First-principles data

Calculations on the reactant complex of the gas-phase oxidative addition Cu(hfac) + CH3CH2I → Cu(C2H5)(hfac)I (singlet; hfac: hexafluoroacetylacetonate) with ωB97X-D3(BJ) yield a C-I internuclear distance for the bond broken in going from reactants to products of 2.14 Å, a Mayer bond order of the C–I bond broken in the reaction of 0.99, a r_Cu–C (bond formed during the reaction) of 3.36 Å, a Cu–C Mayer BO (bond made in the reaction) of 0.00, a r_Cu–I (bond formed during the reaction) of 2.45 Å and a Cu–I Mayer BO (bond made in the reaction) of 0.66.
Calculations on the reactant complex of the gas-phase oxidative addition Mo(C6H6)(CO)2 + CH3CH2I → Mo(C2H5)(C6H6)I(CO)2 (singlet) with ωB97X-D3(BJ) yield a C-I internuclear distance for the bond broken in going from reactants to products of 2.13 Å, a Mayer bond order of the C–I bond broken in the reaction of 0.99, a r_Mo–C (bond formed during the reaction) of 3.90 Å, a Mo–C Mayer BO (bond made in the reaction) of 0.00, a r_Mo–I (bond formed during the reaction) of 2.74 Å and a Mo–I Mayer BO (bond made in the reaction) of 0.59.